PbRh$_{2}$Y [Fm-3m, #225] was studied in DFT-PBEsol, where its formation enthalpy equals -0.5 eV/atom.

Within DFT-r2SCAN, AuHg [P-3m1, #164] is found to have an average volume per atom of 21 Å³/atom.

AgBrI$_{8}$ [P1, #1] was studied in DFT-HSE06, where its calculated electronic band gap equals 1.5 eV.

CoFeO$_{3}$ [R-3, #148] was studied in DFT-PBE, where its formation enthalpy equals -1.1 eV/atom.